First-principles data

W3Ni2N [P4132], O substituting for N, 1 in 4 / SCAN+rVV10 (remark: doubtful: it includes the strain energy of another functional's geometry) / energy of substitution -0.37 eV
rhombohedral Cs3SbTe3 [R3m, rhombohedral], substitutional lead on the antimony site (Pb(Sb)), 1 in every 4 substituted / DFT (r2SCAN) / energy of substitution 0.42 eV
monoclinic Ge7S2Te5 [Cm, monoclinic], substitutional arsenic on the tellurium site (As(Te)) (site 3 of 5), 1 in every 15 substituted / hybrid DFT (HSE06) / energy of substitution 0.61 eV
monoclinic ordered PbS0.5Se0.5 [Pm, monoclinic], substitutional chlorine on the sulfur site (Cl(S)) (site 2 of 3), 1 in every 6 substituted / DFT (PBEsol) (remark: doubtful) / energy of substitution -0.35 eV
rhombohedral PtPd3Al3Ge [R3, rhombohedral], substitutional indium on the palladium site (In(Pd)), 1 in every 12 substituted / r2SCAN+SOC (remark: doubtful: it includes the strain energy of another functional's geometry) / energy of substitution 3.21 eV
BiGaO3 [Pcca], Hf substituting for Bi, 1 in 8 / r2SCAN+rVV10 / energy of substitution -4.55 eV
cubic Hf3ZrO [Pm-3m, cubic], substitutional nitrogen on the oxygen site (N(O)), 1 in every 8 substituted / OFR2 (remark: doubtful: it includes the strain energy of another functional's geometry) / energy of substitution 1.35 eV
Cd5Zn3S7Se [P3m1], I substituting for S (site 5 of 7), 1 in 21 / hybrid DFT (HSE06) (remark: doubtful: it includes the strain energy of another functional's geometry) / energy of substitution 1.85 eV
alpha-NiMoO4 [C2/m, monoclinic], substitutional gold on the molybdenum site (Au(Mo)) (site 2 of 2), 1 in every 4 substituted / hybrid DFT (HSE06) / energy of substitution 13.26 eV
trigonal SrLaIr2Ga2 [P-3m1, trigonal], substitutional ruthenium on the iridium site (Ru(Ir)), 1 in every 8 substituted / r2SCAN+SOC (remark: doubtful: it includes the strain energy of another functional's geometry) / energy of substitution 1.06 eV
rhombohedral Ti6NO [R-3, rhombohedral], substitutional carbon on the oxygen site (C(O)), 1 in every 4 substituted / DFT (PBEsol) / energy of substitution 4.17 eV
cubic Ag4InBi [F-43m, cubic], substitutional tin on the indium site (Sn(In)), 1 in every 4 substituted / DFT (PBEsol) (remark: doubtful) / energy of substitution -0.18 eV